DFT results

According to DFT (r2SCAN), interstitial hydrogen at a coherent (111) twin boundary in cubic BP (#216) (rotation-type twin, total supercell charge +1) (remark: not checked against measurements) has a minimum segregation energy over sites in the planar fault, for the side of the polar fault on which the defect has the lower energy, negative if bound to the fault of -0.073 eV.
At the HSE06 on r2SCAN geometries level, Mn_Ga at the (111) CTB in cubic GaP (#216) (rotation-type twin, total supercell charge -1) (remark: not checked against measurements) shows a dopant segregation energy at the site closest to the fault plane, taken from the side of the polar fault with the lower dopant energy, negative values meaning segregation is favored of -0.020 eV.
According to rev-vdW-DF2, a substitutional Mn atom in the topmost atomic layer of the stepped Mo(321) surface (remark: this method missed its lab check on pure metals; reference state: its moment differs between functionals, so its structure may too) has a segregation energy ΔE_seg referenced to a like site 4.0 Å beneath the surface (negative values favour this site) of -0.61 eV.
At the HSE06 on r2SCAN geometries level, S_Si at the (110) APB in cubic SiC (#216) (after a lateral shift from the ideal structure, charge state 0) (remark: not checked against measurements) shows a segregation energy at the site closest to the fault plane (negative = bound) of -1.886 eV.
At the rev-vdW-DF2 level, B in place of one Ti atom 2.2 Å below the TiN(100) surface (optimized geometry has B off its nominal site) (remark: this method missed its lab check on pure metals; run without spin, though it may be magnetic; reference state: run without spin, though it may be magnetic) shows a segregation energy ΔE_seg referenced to a like site 4.2 Å beneath the surface (negative values favour this site) of 0.09 eV.
At the HSE06 on r2SCAN geometries (VASP) level, Sb on Si's site at the extrinsic stacking fault on (111) in Si (Fd-3m) (charge +1) (remark: not checked against measurements) shows a segregation energy at the site closest to the fault plane (negative = bound) of 0.000 eV and a segregation energy at the lowest-energy site near the fault (negative = bound) of -0.045 eV.
According to r2SCAN (VASP), argon interstitial at an intrinsic-type stacking fault with (111) fault plane in cubic Ge (#227) (charge state 0) (remark: not checked against measurements) has a segregation energy at the lowest-energy site in the fault (negative = bound) of -1.436 eV.
At the HSE06 on r2SCAN geometries (VASP) level, interstitial He at the intrinsic stacking fault on (111) in GaAs (F-43m) (charge 0) (remark: not checked against measurements) shows a segregation energy at the lowest-energy site in the fault (negative = bound) of -0.194 eV.